Calculated properties

compound & case & theory & remark & result \\
\hline
amorphous SiO2 with 4.1 OH per nm² & reaction O-H* + HfCp2Me2 → O-Hf(C5H5)2Me* + CH4 (HfCp2Me2 = bis(cyclopentadienyl)dimethylhafnium) at a full inhibitor layer of trimethoxy(propyl)silane (bound by Si(nPr)(OMe)3 + H* → SiC5H13O2* + CH4O; 2.8 per nm²), 1.45 nm² cell, gas at 10 Pa & transition-state theory on rev-vdW-DF2//r2SCAN+rVV10 & not checked against measurements; from a constrained structure, not a true saddle; one patch of a glass that a learned potential made; the final products' energy is unknown; the slab has a lower form; with estimated vibrations & log10 of the net rate per site in s⁻¹, ignoring competing reactions (150 °C) -54.5; log10 of the net rate per site in s⁻¹, ignoring competing reactions (250 °C) -44.4; log10 of the net rate per site in s⁻¹, ignoring competing reactions (350 °C) -37.6 \\
bare ruthenium(0001) & reaction Hf(NMe2)4 → C8H23HfN4* + H* (by C-H scission; Hf(NMe2)4 = tetrakis(dimethylamido)hafnium) at a full inhibitor layer of benzenethiol (bound by PhSH → C6H5* + S* + ½ H2; 1.9 per nm²), less one molecule per cell,, 10 Pa gas pressure, 1.57 nm² cell & transition-state theory on optB88-vdW//r2SCAN+rVV10 & not checked against measurements; assumes that the H is carried off; with estimated vibrations & log10 of the net rate per site in s⁻¹, ignoring competing reactions (150 °C) 4.1; log10 of the net rate per site in s⁻¹, ignoring competing reactions (250 °C) 3.1; log10 of the net rate per site in s⁻¹, ignoring competing reactions (350 °C) 1.6 \\
amorphous Al$_{2}$O$_{3}$ film surface with an areal OH density of 7.2/nm² & reaction [C6H4N3]* + MoO2Cl2 → Cl* + [C6H4N3]MoO2Cl at a full inhibitor layer of benzotriazole (bound by benzotriazole + OH* → C6H4N3* + H2O; 3.6 per nm²), 10 Pa gas pressure, 1.11 nm² cell & transition-state theory on HSE06-D3(BJ)//r2SCAN+rVV10 & not checked against measurements; from a constrained structure, not a true saddle; one patch of a glass that a learned potential made; the slab has a lower form; the top may be a constrained point on the way into the layer; with estimated vibrations & log10 of the net rate per site in s⁻¹, ignoring competing reactions (250 °C) -16.4; log10 of the net rate per site in s⁻¹, ignoring competing reactions (400 °C) -13.1; log10 of the net rate per site in s⁻¹, ignoring competing reactions (550 °C) -10.9 \\
bare tungsten(110) & reaction Hf(NMe2)4 → C8H23HfN4* + H* (by C-H scission; Hf(NMe2)4 = tetrakis(dimethylamido)hafnium) at a full inhibitor layer of ethanol (bound by EtOH → C2H5O* + ½ H2; 6.7 per nm²), less one molecule per cell,, 10 Pa gas pressure, 1.48 nm² cell & transition-state theory on r2SCAN+rVV10 & not checked against measurements; assumes that the H is carried off; the reference layer relaxed to a lower form; with estimated vibrations & log10 of the net rate per site in s⁻¹, ignoring competing reactions (150 °C) -13.1; log10 of the net rate per site in s⁻¹, ignoring competing reactions (250 °C) -11.9; log10 of the net rate per site in s⁻¹, ignoring competing reactions (350 °C) -11.1 \\
amorphous HfO2 with 6.7 OH per nm² & reaction O-[C4H12NSi]* + HfCp2Cl2 → O-Hf(C5H5)2Cl* + [C4H12NSi]Cl (HfCp2Cl2 = dichlorobis(cyclopentadienyl)hafnium) at a full inhibitor layer of bis(dimethylamino)dimethylsilane (bound by SiMe2(NMe2)2 + H* → SiC4H12N* + C2H7N; 1.7 per nm²), 1.19 nm² cell, gas at 10 Pa & transition-state theory on optB88-vdW//r2SCAN+rVV10 & not checked against measurements; from a constrained structure, not a true saddle; one patch of a glass that a learned potential made; the final products' energy is unknown; with estimated vibrations & log10 of the net rate per site in s⁻¹, ignoring competing reactions (150 °C) -34.1; log10 of the net rate per site in s⁻¹, ignoring competing reactions (250 °C) -27.7; log10 of the net rate per site in s⁻¹, ignoring competing reactions (350 °C) -23.3 \\
amorphous Si3N4 with 4.3 NH2 and 4.3 NH per nm² & reaction N-H* + Ru(tmm)(CO)3 → N-Ru(CO)3(tmm·H)* (Ru(tmm)(CO)3 = tricarbonyl(trimethylenemethane)ruthenium) at a full inhibitor layer of benzotriazole (bound by benzotriazole + NH2* → C6H4N3* + NH3; 3.4 per nm²), 1.16 nm² cell, gas at 10 Pa & transition-state theory on optB88-vdW//r2SCAN+rVV10 & not checked against measurements; a higher saddle may lie on the way; from a constrained structure, not a true saddle; its edge-sharing tetrahedra may be unusually reactive; one patch of a glass that a learned potential made; the product can fall back, so it assumes a further step that takes 1 s; the slab has a lower form; the true top may be higher; with estimated vibrations & log10 of the net rate per site in s⁻¹, ignoring competing reactions (150 °C) -31.7; log10 of the net rate per site in s⁻¹, ignoring competing reactions (250 °C) -28.3; log10 of the net rate per site in s⁻¹, ignoring competing reactions (350 °C) -25.9 \\